DFT results

the Al adatom on Ca-terminated C15 Al2Ca(111) (top atoms shifted to the lowest form found in the cut's own cell) was studied in PBEsol (remark: not checked against measurements; this form of the face wouldn't be stable in equilibrium), where its E_form^eff (T = 300 °C, vs. bulk crystal at exact stoichiometry) equals 1.11 eV. MoO2Cl2 adsorbed on a full inhibitor layer of butanethiol (bound by BuSH + OH* → C4H9S* + H2O; 5.2 per nm²), less one molecule per cell, on amorphous InGaZnO4 with 6.9×10¹⁴ OH/cm² (A = 1.16 nm² per cell) was studied in rev-vdW-DF2//r2SCAN+rVV10 (remark: not checked against measurements; one patch of a glass that a learned potential made; the slab has a lower form), where its E_ads of the molecule (negative = bound) equals -0.42 eV. Within DD-PBE0, interstitial O in amorphous In-Ga oxide (In:Ga = 2:1) (at a site where it rests at charge 0 as a peroxide ion, with O bonded to Ga at 2.14 Å, In at 2.24 Å, In at 2.44 Å, and O bonded to Ga at 2.05 Å, In at 2.23 Å, In at 2.40 Å, In at 2.63 Å, Fermi level at the conduction band minimum, against ½O2) (remark: a learned potential made the glass; not checked against measurements, and a related check on crystals missed; a single hole may be bound too weakly; one site in one model) is found to have a formation energy in charge state -1 of 0.03 eV. Within PBEsol ΔSCF on r2SCAN+rVV10 geometries, a C atom (in C9H23Al2O2; bonded to 3 H and Al; one of 3 alike) of the adsorbed product of the step O-SiMe3* + [AlMe2(OiPr)]2 → O-Al2Me3(OiPr)2* + SiMe4 (earlier: SiMe3(NMe2) binds at O-H and loses NMe2 as HNMe2) on silanol-terminated SiO2 (α-cristobalite, (101) face) with 4.9 single ≡Si–OH sites per nm² (surface coverage 0.61 nm⁻²) (remark: its lab check passed, but had no case like this; the product may have lower forms) is found to have a C 1s core-electron binding energy (CEBE) from the adsorbate-free substrate's vacuum level on a scale anchored to one measured line of 289.00 eV. the gas-phase reaction Cu(hfac)(vtms) → Cu(vtms) + hfac (hfac: hexafluoroacetylacetonato, vtms: vinyltrimethylsilane) was studied in a collision-limit estimate on ωB97M-V//PBE0-D3(BJ) (remark: not checked against measurements), where its log10(k∞,max/s⁻¹) at 200 °C equals -33.2, its log10(k∞,max/s⁻¹) at 300 °C equals -23.6 and its log10(k∞,max/s⁻¹) at 400 °C equals -16.9. A C atom (bonded to O and Co, and to Ir of the surface) of intact adsorbed CoCp(CO)2 on 0.25 ML O(fcc)/Ir(111)-(2×2) (surface coverage 0.98 nm⁻²) was studied in PBEsol ΔSCF on r2SCAN+rVV10 geometries (remark: its lab check passed, but had no case like this; partly dissociated, with a bond stretched by over 18%; at best metastable, as a reacted form is lower; a bond of the surface opens), where its C 1s binding energy (referenced to the Fermi level, calibrated to one measured line) equals 285.80 eV. SF4 adsorbed on Si(100)-(2×1), with one Cl on each dimer atom (coverage 0.85 per nm², reacted: split into SF2 (unbound) and 2 × F (on Si), 2 S-F bonds opened) was studied in ωB97M-V//r2SCAN+rVV10 (remark: not checked against measurements; other products may be lower), where its adsorption energy of the reacted state relative to the gas-phase molecule (negative if exothermic) equals -3.03 eV. Within LAK on r2SCAN geometries, an O atom (bonded to 2 In and 2 Zn at 2.01 to 2.21 Å) in amorphous In-Zn oxide (In:Zn = 1:1) (defect-free, quenched sample 4) (remark: such values missed their lab check; a learned potential made the glass) is found to have a ¹⁷O QCC (C_Q) of -1.04 MHz. the reaction Me-amd* → CH3CNCH3* + CH3N* on Si-terminated MnP-type RhSi(011) (axes b < a < c) (Me-amd: N,N'-dimethylacetamidinate) was studied in harmonic transition-state theory on optB88-vdW//rev-vdW-DF2 (remark: the same calculation in rev-vdW-DF2 missed its lab check on barriers), where its log10 k_fwd (s⁻¹) at 200 °C equals 1.6, its log10 k_fwd (s⁻¹) at 300 °C equals 3.6, its log10 k_fwd (s⁻¹) at 400 °C equals 5.0 and its base-10 logarithm of the per-site reverse rate constant in s⁻¹ at 300 °C and unit coverages equals 10.7. An O atom (bonded to 3 Ga at 1.83 to 2.14 Å) in amorphous In-Ga oxide (In:Ga = 1:1) (defect-free, quenched sample 4) was studied in r²SCAN (remark: such values missed their lab check; a learned potential made the glass), where its ¹⁷O QCC (C_Q) equals 6.26 MHz and its quadrupole asymmetry parameter η equals 0.52. Within rev-vdW-DF2, the reaction W(cyclo[CCHCHCHCHCH])* → W* + cyclo[CCHCHCHCHCH]* on Si-terminated tetragonal WSi2(112) (remark: this method puts whole depositions too far uphill) is found to have a reaction energy at infinite separation of the adsorbed species of 1.76 eV. W(110) with adsorbed SiH3 was studied in rev-vdW-DF2, where its minimum bond length from adsorbed-species silicon to surface tungsten equals 2.50 Å, its minimum bond length from adsorbed-species hydrogen to surface tungsten equals 1.84 Å and its longest intra-adsorbate Si-H bond length equals 1.77 Å. Within transition-state theory on r2SCAN+rVV10, the reaction Ru(tmm)(CO)3 → Ru(tmm)(CO)2* + CO* (Ru(tmm)(CO)3 = tricarbonyl(trimethylenemethane)ruthenium) at a full inhibitor layer of thiophene (bound by thiophene → C4H4S*; 2.5 per nm²), less one molecule per cell, on clean (0001) surface of ruthenium (10 Pa gas pressure, 1.57 nm² cell) (remark: not checked against measurements; from a constrained structure, not a true saddle; the inhibitors move aside, over an unknown barrier; the top may be a constrained point on the way into the layer; with estimated vibrations) is found to have a log10 of the net turnover frequency in s⁻¹ at 150 °C, neglecting competing reactions of 3.5, a log10 of the net turnover frequency in s⁻¹ at 250 °C, neglecting competing reactions of 2.7 and a log10 of the net turnover frequency in s⁻¹ at 350 °C, neglecting competing reactions of 2.1. Within r²SCAN, Cl occupying Al sites at the coincidence-lattice interface of RuAl(110) against Ta-terminated TaN(0001) (WC structure) (substituting at the Al site of greatest compression, areal density one solute per 1.51 nm², 6:10 cell matching, rotation angle 24.7°, TaN in-plane strains of 1.6% and -0.5%) (remark: not checked against measurements; an idealized interface, with no sites tried inside the TaN) is found to have an E_seg relative to a substitutional site in bulk RuAl (negative if bound) of -0.09 eV. Within r2SCAN+rVV10, the etch step *MoF3 + *F → MoF4(g) (the Mo is an adatom, and takes F from the terrace) on Mo(110) with 0.9 F per nm² on its terrace (1.12 nm² cell) (remark: not checked against measurements; the open-shell product is less sure) is found to have an energy change of reaction through to fully separated products of 4.20 eV. Within a mean-field microkinetic model on RPBE//rev-vdW-DF2 (worse than guessing on published processes), thermal ALD of PtSi on Si-terminated PtSi(011) (axes b < a < c) from Pt(CH3)2(CO)2, then SiH3N(CH3)2 (doses: 10 Pa for 2 s then 100 Pa for 10 s, with 5 s purges) (remark: this model missed its lab check; growth from the precursor alone may be false; the model has no sink for the precursor's carbon, so any that stays limits growth; saturation is unsure, as dense layers rebuild the surface; no growth of PtSi, with solid C favoured; that may be false, as this functional puts deposition too far uphill; not yet steady) is found to have a net Pt loading per cycle at T = 300 °C of 0.058 atoms/nm² and a net Si loading per cycle at T = 300 °C of 0.058 atoms/nm². S_Ti in C54-titanium disilicide was studied in RPBE (remark: not checked against measurements), where its P_min, lowest principal value of the elastic dipole tensor Pij (P > 0 for expansion) equals 5.3 eV, its intermediate principal elastic dipole component (sign convention: positive = expansive) equals 8.6 eV and its largest principal value of the elastic dipole tensor (positive for lattice expansion) equals 8.8 eV. Within ωB97M(2)//PBE0-D3(BJ), the gas-phase reaction SiCl3OCH(CH2N(CH3)2)(CH3) → CH3CHCHN(CH3)CH3 + SiCl3OH (remark: not checked against measurements) is found to have a ΔrH(298 K) of 54.7 kJ mol⁻¹. An O atom (neighbours Ga at 1.90 Å (which has 4 O), Zn at 2.00 Å (4 O), Zn at 2.10 Å (4 O), In at 2.20 Å (3 O); 3.19 Å from the defect) at an O vacancy (charge +1; the missing O was bonded to 2 In and 2 Zn; nearest metals In at 1.9 Å, Zn at 2.1 Å, In at 2.4 Å, Zn at 2.5 Å and Zn at 3.5 Å) in amorphous In-Ga-Zn oxide (In:Ga:Zn = 2:1:3) was studied in HSE06 on r2SCAN geometries (remark: a learned potential made the glass; this form is never the stable one in HSE06), where its spin-up minus spin-down s-electron count in the atomic PAW sphere equals 0.006 electrons and its p-projected spin density integrated over the atomic PAW sphere equals 0.049 electrons. Within RPBE, a 6-atom Al cluster on Cu(100) (lowest form found, unreacted with the surface) (remark: the same calculation in r2SCAN+rVV10 missed its lab check; a larger cell may hold a lower, longer shape) is found to have an island binding energy per atom with respect to well-separated adatoms (> 0 if bound) of 0.28 eV, a single-atom removal energy, referenced to an isolated adatom on the surface of 0.54 eV, a formation energy per atom relative to the bulk metal of -0.16 eV, an Eb = (E_slab + n E_atom − E_cluster/slab)/n of 3.31 eV, a binding energy relative to separate adsorbed clusters of 4 and 2 atoms (positive if bound) of 0.59 eV and a binding energy relative to separate adsorbed clusters of 3 and 3 atoms (positive if bound) of 0.81 eV. N_O–F_O in monoclinic hafnium oxide (charge +1, spin 1/2, on the O site with 3 Hf at a mean 2.08 Å and the O site with 3 Hf at a mean 2.08 Å, about C1 symmetry, nucleus: Hf with 6 O at 2.03 to 2.24 Å and 1 N at 2.18 Å, 2.18 Å from the atom with the most spin) was studied in r2SCAN on HSE06 geometries (remark: this charge is never the stable one; the isotropic part lacks core polarization), where its Hf-177 isotropic HFCC equals -21.1 MHz and its b(¹⁷⁷Hf) in A∥ = a + 2b equals -0.55 MHz. Within r2SCAN+rVV10, a free-standing rutile (P42/mnm) TiO2(001) slab with 10 cation layers (2 by 2 cell, each surface having taken up 12 H2O for every 84 Å²) (remark: not checked against measurements; these methods wrongly put other TiO2 phases below rutile) is found to have a 0 K formation energy E_f relative to bulk rutile (P42/mnm) and H2O(g) of -223.0 meV per cation. Within r2SCAN+rVV10 with HSE06 band edges, Li_W in 2H-tungsten diselenide is found to have a lowest stable defect charge state of -2 e. Within r²SCAN, Cl on O's site in amorphous In-Zn oxide (In:Zn = 1:2) (at an O site originally bonded to Zn at 2.02 Å, Zn at 2.04 Å, In at 2.09 Å, In at 2.16 Å) (remark: a learned potential made the glass; not checked against measurements; one site in one model; in a larger cell the conduction band may take its electrons) is found to have a (1+/1-) CTL below the CBM of -1.41 eV.